formula	space group	system	functional	remark	result
anatase titanium(IV) oxide	#141	Ni dopant on a Ti site (Ni$_{Ti}$), charge -2, spin 1, about D2d symmetry, nucleus: Ti with 6 O at 1.83 to 2.00 Å, 3.74 Å from the atom with the most spin, mean of 4 alike	HSE06 hybrid DFT	hardly checked against measurements for such a metal	⁴⁷Ti isotropic hyperfine coupling constant -0.29 MHz; ⁴⁷Ti anisotropic hyperfine coupling b (A∥ = a + 2b) -0.18 MHz
A-lanthanum sesquioxide	-	Co dopant on a La site (Co$_{La}$), total magnetic moment 5 μB for q = +1 and 4 μB for q = 0	HSE06 hybrid DFT	-	(1+/0) CTL above the VBM 1.01 eV; (1+/0) CTL below the CBM 4.23 eV
zinc-blende SiC (3C, F-43m) with 3.12% O substitution on the Si sublattice (1.5×10²¹ dopants/cm³)	-	periodically repeated neutral impurities of C$_{2v}$ symmetry, r2SCAN lattice of the pure host, spin-orbit coupling not included	TASK on r2SCAN geometries	not checked against measurements	theoretical second-lowest majority-spin impurity band in the forbidden gap, mean energy relative to the valence band edge 0.54 eV; theoretical lower edge of the second-lowest majority-spin in-gap impurity band relative to the valence band maximum 0.42 eV; theoretical top of the second-lowest majority-spin impurity band in the band gap, measured from the valence-band maximum 0.72 eV; filling fraction of the second-lowest in-gap impurity band in the majority-spin channel 100 %; O projection of the second majority-spin impurity band up from the bottom of the gap 23 %; projected weight on the oxygen dopant's neighbours of the second-lowest majority-spin impurity band in the band gap 43 %
hydroxylated α-Al2O3(0001), with 15.3 bridging OH per nm²	-	band of the Al-O stretch of OH bonded to two Al and Ru (2 modes per cell) at the reacting site after the step O-H* + Ru(EtCp)2 → O-Ru(EtCp)* + EtCpH, 1.4 nm² cell	r2SCAN+rVV10	the product may have lower forms	mean bond length ⟨r⟩ of the stretching bonds 1.839 Å; longitudinal interatomic force constant (Cartesian IFC) of the bond 8.6 eV/Å²
amorphous InGaZnO4 (cooled at 3 K/ps)	-	Ga atom (bonded to 5 O; 3.70 Å from the defect) at an O vacancy with one H 4.4 Å away (charge +1; as H on metal; the missing O was bonded to 2 Ga and 1 Zn; the metals nearest to the vacant site are Ga at 1.8 Å, Ga at 2.0 Å, Zn at 2.7 Å, Zn at 2.9 Å and Zn at 3.2 Å)	HSE06 on r2SCAN geometries	such values missed their lab check; a learned potential made the glass	C_Q(⁷¹Ga) 18.5 MHz
gas-phase dissociative ionization e⁻ + Co(vtms)(CO)(NO) → Co(vtms)(CO)⁺ + NO + 2 e⁻	-	vtms: vinyltrimethylsilane	PBE0-D3(BJ)//ωB97X-D3(BJ)	not checked against measurements	thermochemical threshold at 0 K 8.01 eV
the gas-phase dissociative ionization e⁻ + BH(iPr)2 → B(iPr)2 + H⁺ + 2 e⁻	-	-	PBE0-D3(BJ)//ωB97X-D3(BJ)	not checked against measurements	thermochemical threshold at 0 K 17.87 eV
otherwise pristine AlAs(110) surface	-	reaction SH* → S* + H* (decomposition of an adsorbed fragment; the group's H moves to a surface As atom that is three or more bonds from its site, and its S atom bonds to a surface Al atom that is two bonds from its site) at two bonded surface atoms (Al-SH and As-H), lateral cell size 1.36 nm²	rev-vdW-DF2//r2SCAN+rVV10	r2SCAN+rVV10 missed its lab check on barriers; the products lie above the transition state; the saddle covers only part of the step	activation energy E$_a$ 0.44 eV
MgO (magnesium monoxide)	-	Re dopant on a Mg site (Re$_{Mg}$), 1E20 defects/cc, defect charge -1, free-carrier scattering off	r2SCAN + T-matrix and Boltzmann transport	this method missed its lab check on dopants that give free carriers; the defect's scattering is probably a little low	lattice thermal conductivity reduction at 300 K 40 %; Δ(1/κ) at 300 K 12 m K/kW
detachment of the dmap ligand from AlH$_2$(dmap)* on Ni$_2$Al$_3$(10$\bar{1}$1) (Al-terminated)	-	dmap: 1-dimethylamino-2-propoxide	harmonic transition-state theory on r2SCAN+rVV10//rev-vdW-DF2	the same calculation in rev-vdW-DF2 missed its lab check on barriers; the surface itself rearranges; the barrier may be too low, as DFT didn't follow the whole path; DFT didn't follow the whole path	log10(k$_f$/s⁻¹) at 200 °C -4.2; log10(k$_f$/s⁻¹) at 300 °C -1.2; log10(k$_f$/s⁻¹) at 400 °C 1.0; log10(k$_{rev}$/s⁻¹) at 300 °C, per site at unit coverages 1.2; log10 of the reaction probability per incident gas molecule at 300 °C 0.0
dicobalt hexacarbonyl tert-butylacetylene adsorbed on amorphous HfO2 with 6.7 F per nm²	-	coverage 0.84 per nm², intact	RPBE-D3//r2SCAN+rVV10	not checked against measurements; one small patch, and a learned potential made the glass; the surface is metastable, as it has a lower form	adsorption energy, defined as E(adsorbate/surface) − E(surface) − E(free adsorbate) -1.05 eV
CH3CC adsorbed on Ru/Si-terminated CsCl-type RuSi(110) precovered with 14.4 Si per nm²	-	0.97 nm² cell	RPBE//rev-vdW-DF2	the same calculation in rev-vdW-DF2 missed its lab check on clean surfaces	formation energy relative to CH$_4$(g) and H$_2$(g) 4.70 eV; ΔΔE_ads vs. clean surface (positive = weaker binding) 0.16 eV
α-cristobalite SiO$_2$(101) surface with 4.9 single silanol groups per nm²	-	C atom (in C3H10NOSi; bonded to 3 H and N; one of 2 alike) of the adsorbed product of the step O-SiMe2(NMe2)* + H2O → O-SiMe(NMe2)(OH)* + CH4 (earlier: SiMe2(NMe2)2 binds at O-H and loses NMe2 as HNMe2), surface coverage 0.61 nm⁻²	PBEsol ΔSCF on r2SCAN+rVV10 geometries	not checked against measurements; the product may have lower forms	ΔBE(C 1s) relative to C bonded to 3 H and 1 N in Me2Si(NMe2)2(g) 0.00 eV
reaction Zn(C2H5)2* → Zn(C2H5)* + C2H5* on Ru(0001) precovered with 3.1 Me-amd per nm²	-	1.59 nm² cell, Me-amd: N,N'-dimethylacetamidinate	harmonic transition-state theory on optB88-vdW//rev-vdW-DF2	the same calculation in rev-vdW-DF2 missed its lab check on clean surfaces' barriers; any barrier to entering the layer is left out; may be too fast, as any rise to the separated fragments isn't counted	log10 of the reactive sticking probability at 300 °C, assuming no blocking by the layer -0.4
O vacancy in the interfacial region of orthorhombic HfO$_2$(100) on amorphous SiO$_2$	-	distance to interface 2 = 3.3 Å, in a-SiO$_2$, Si coordination number 2	HSE06 hybrid DFT	one site in one model; this method missed its lab check	Fermi energy, from the orthorhombic HfO$_2$ VBM, at which charge states +2 and 0 are equally stable 1.53 eV; E$_C$ − ε(+2/0) for orthorhombic HfO$_2$ 4.51 eV; trap energy E$_T$ − E$_V$ for the +2/0 transition, with respect to the a-SiO$_2$ valence band 2.00 eV; energy from the +2/0 transition level up to the amorphous SiO$_2$ CBM 5.47 eV
the reaction Ir(C2H4)2(acac)* → Ir(C2H4)(acac)* + C2H4* on Ir(111) precovered with 2.5 acac per nm²	-	1.61 nm² cell, acac: acetylacetonate	RPBE//rev-vdW-DF2	the barrier may be far too high, as the path may not begin at the reactant's lowest pose; the reactant is unbound in this method, so this means little	transition-state energy relative to the adsorbed reactant 4.51 eV
gaseous HfI	-	name: hafnium monoiodide	binary-encounter-Bethe (BEB) theory on Hartree-Fock orbitals with an ωB97M-V threshold	not checked against measurements; its ionization threshold is unsure	total EI cross section (8 eV) 0.505 Å²; total EI cross section (10 eV) 1.69 Å²; total EI cross section (12 eV) 3.27 Å²
cubic Mo$_3$Si (trimolybdenum silicide)	#223	Pd interstitial (Pd$_{i}$)	PBEsol on r2SCAN geometries	not checked against measurements	solution energy of Pd relative to bulk Pd 5.89 eV
GaAs	F-43m	ordered alloy with Bi on 1 of 8 As sites, neutral Ga8As7Bi cell of symmetry F-43m, in shear on (111) along [11-2], other stresses relaxed	RPBE	not checked against measurements; earlier instabilities weren't tested	τ$_{ideal}$ (true shear stress, first peak) 4.26 GPa; γ$_{eng}$ at τ$_{peak}$ 28 %; ideal shear strength change (τ$_{alloy}$ − τ$_{host}$)/τ$_{host}$ -19.6 %
bixbyite diindium trioxide	#206	F–Zn defect pair (F$_{i}$–Zn$_{In}$), charge -1, spin 1/2, on the In site with 6 O at a mean 2.18 Å, about C1 symmetry, nucleus: F with 2 In at 2.13 to 2.15 Å and 1 O at 2.34 Å, part of the defect, 2.34 Å from the atom with the most spin	DD-PBE0 on HSE06 geometries	-	¹⁹F isotropic hfc constant 111 MHz; axial component b of the fluorine-19 hyperfine interaction (A∥ = a$_{iso}$ + 2b) 105 MHz; spin-up minus spin-down electron count in the atom's Voronoi cell 0.050 electrons
Pca2₁ Hf$_{0.5}$Zr$_{0.5}$O$_2$ with Ga on 6.25% and P on 6.25% of the cation sites	-	zero stress, single Hf$_{14}$Zr$_{14}$Ga$_2$P$_2$O$_{64}$ SQS, single domain, axis 1 ∥ long axis, axis 3 ∥ P (fluorite reference)	HSE06 hybrid DFT	not checked against measurements	stiffness matrix element C11 246 GPa; stiffness matrix element C22 322 GPa; stiffness matrix element C33 334 GPa; stiffness matrix element C23 125 GPa; stiffness matrix element C13 86 GPa; stiffness matrix element C12 90 GPa
one F atom on free-standing graphene with a four-atom hole (one C and its three neighbours) whose 6 rim atoms each carry one H	-	TS geometry for crossing the membrane	r2SCAN+rVV10	within the noise	frozen-sheet harmonic wavenumber, 3rd highest guest mode, signed (negative for imaginary) -92 cm⁻¹
interstitial O near the interface of SiO2 on Si(111)	-	2.9 Å into the amorphous SiO2 from interface 1, bonded to 1 O + 1 Si at charge 0, bonded to 2 Si at charge -2	HSE06 hybrid DFT	one site in one model; one charge is only metastable; includes a wider rearrangement of the stack; this method missed its lab check	thermodynamic transition level ε(-1/-2) relative to the Si valence band maximum -0.36 eV; trap level depth E$_c$ − E$_t$ for the -1/-2 transition, relative to E$_c$ of silicon 1.48 eV; trap energy E$_T$ − E$_V$ for the -1/-2 transition, with respect to the a-SiO$_2$ valence band 3.18 eV; energy from the -1/-2 transition level up to the amorphous SiO$_2$ CBM 4.29 eV
rhombohedral dibismuth triselenide	#166	K interstitial (K$_{i}$)	HSE06 hybrid DFT	-	distance between K and its nearest neighbor Se in the +1 charge state 2.97 Å